Calculated properties

Zr₃Co₃Ge₂Si (P6̄, #174) was studied in RPBE, where its density of states within about 0.2 eV of the Fermi level equals 0.677 states/eV per atom, its spin polarisation near the Fermi level equals 13.13 % and its largest spin moment on one atom equals 0.498 μB.